Within MACE-MPA-0 (machine-learned potential), Hg4S2SeTe [I-42m] is found to have an E_f of -0.2 eV/atom. Within DFT (r2SCAN), tetragonal Hf2TiRh3 [P4/mmm] is found to have an atomic volume of 16 A^3/atom.